{"formula": "Ga2In2B4AsP7", "sg": "P1", "case": "P1 order with 25% unlike pairs", "xc": "r2SCAN meta-GGA", "E_form [eV atom⁻¹]": -0.17}
{"formula": "Cr2V2NbTa", "sg": "Imm2", "xc": "WC", "remark": "doubtful: it includes the strain energy of another functional's geometry", "E_form [eV atom⁻¹]": -0.12}
{"formula": "SnIn3Cu12", "sg": "P4/mmm", "xc": "SevenNet-l3i5 (machine-learned potential)", "E_form [eV atom⁻¹]": 0.02}
{"formula": "SnAl5Ru6", "sg": "Cmmm", "xc": "PET-OMat-S (machine-learned potential)", "E_form [eV atom⁻¹]": -0.53}